Simulation summary

## Cu(111) under a methylated silica monolayer that faces it with 4 metal-bound oxygens per Si8O12 cell, as a model for low-κ dielectrics
r2SCAN meta-GGA results
remark: not checked against measurements; an idealized interface
energy gained as the hydroxylated monolayer bonds to the metal and releases H2 (positive if favorable): 0.139 J/m²

## Rh(111) under a methylated silica monolayer that faces it with 4 metal-bound oxygens per Si8O12 cell, a model of a low-k dielectric
RPBE+D4 results
remark: not checked against measurements; an idealized interface
energy gained as the hydroxylated monolayer bonds to the metal and releases H2 (positive if favorable): 0.442 J/m²

## Ir(111) under a methylated silica monolayer that faces it with 2 metal-bound oxygens and 2 hydroxyl groups per Si8O12 cell, a model of a low-k dielectric
rev-vdW-DF2 results
remark: not checked against measurements; an idealized interface
energy gained as the hydroxylated monolayer bonds to the metal and releases H2 (positive if favorable): 0.128 J/m²

## Ru(0001) under a methylated silica monolayer that faces it with 4 metal-bound oxygens per Si8O12 cell, as a model for low-κ dielectrics
RPBE+D4 results
remark: not checked against measurements; an idealized interface; its dispersion energy is unsure
energy gained as the hydroxylated monolayer bonds to the metal and releases H2 (positive if favorable): 0.620 J/m²

## Mo(110) under a methylated silica monolayer that faces it with 2 metal-bound oxygens and 2 hydroxyl groups per Si8O12 cell, as a model for low-κ dielectrics
r2SCAN meta-GGA results
remark: not checked against measurements; an idealized interface
energy gained as the hydroxylated monolayer bonds to the metal and releases H2 (positive if favorable): 0.540 J/m²